Computed values

r²SCAN run on ZrPtPd2Ge2 [P2/m] finished: computed energy gap = 0.00 eV
PBE0 run on SiSn [P63mc] finished: computed energy gap = 1.49 eV
vdW-DF-cx run on TiSn3S8 [Pm], +1.6% biaxial strain in the (001) plane, other dimensions held finished: computed energy gap = 0.00 eV
revTPSS run on sudburyite (palladium antimonide) [P63/mmc], +1.5% biaxial strain in the (10-10) plane finished: computed energy gap = 0.00 eV [observed: unstrained PdSb (B8_1, P63/mmc): band gap = 0 eV (a metal, no gap)]
GGA-PBE run on NbZrTi2Si4 [Pmmm], +0.8% uniaxial strain along [001] finished: computed energy gap = 0.00 eV
AM05 run on InAlPAs [Pmm2] finished: computed energy gap = 1.08 eV
revTPSS run on LiLu4AlSe8 [F-43m] finished: computed energy gap = 0.76 eV
HSE06@PBE run on W2Mo2S3Se5 [P3m1] finished: computed energy gap = 1.07 eV
GGA-PBE run on CaHfNi2C2 [P-4m2] finished: computed energy gap = 0.00 eV
GGA-PBEsol run on WCo3 [Pm-3m] finished: computed energy gap = 0.00 eV
HSE06@PBE run on GeSi4 [C2/m] finished: computed energy gap = 1.08 eV [observed: Si0.8Ge0.2 (alloy, amorphous): optical gap = 1.62 eV (film, hydrogenated (a-Si1-xGex:H), glow discharge)]
PBE+D4 run on Cd2Zn2S3Se [P3m1], +1.5% uniaxial strain along [0001], other dimensions held finished: computed energy gap = 1.08 eV
GGA-PBE run on InGaO3 [R32], +1.5% shear strain between [0001] and [1-100] finished: computed energy gap = 1.46 eV [observed: unstrained InGaO3 (β-Ga2O3 type, C2/m): band gap = 3.3 eV (approximate)]
GGA-PBE run on Sr3ZrTi2O9 [P4/mmm], +1.5% biaxial strain in the (001) plane finished: computed energy gap = 1.72 eV
GGA-PBE run on hcp Cu [P63/mmc] finished: computed energy gap = 0.00 eV [observed: Cu (Fm-3m): band gap = 0 eV (a metal, no gap)]
PW91 run on Hf2ZrNb2N5 [R-3m], +2% biaxial strain in the (0001) plane finished: computed energy gap = 0.00 eV